crystal, space group, method, remark, "energy of mixing ΔE_mix (reference states: InGa₂AlSb₄ and InGa₂AlAs₄, both in space group Cm) [meV atom⁻¹]"
InGa₂AlSb₃As, Cm, HSEsol, doubtful: it includes the strain energy of another functional's geometry, 37.98